formula & case & theory & remark & C_Q(¹⁷O) [MHz] \\
\hline
amorphous InGaZnO₄ & O atom (bonded to 2 In and 1 Ga; 3.14 Å from the defect) at an O vacancy holding two H (charge 0; as two H on metals; the missing O was bonded to 2 In and 1 Zn; nearest metals In at 2.0 Å, In at 2.4 Å, Zn at 3.2 Å, Ga at 3.3 Å and Ga at 3.6 Å) & HSE06 on r²SCAN geometries & such values missed their lab check; a learned potential made the glass & 4.55 \\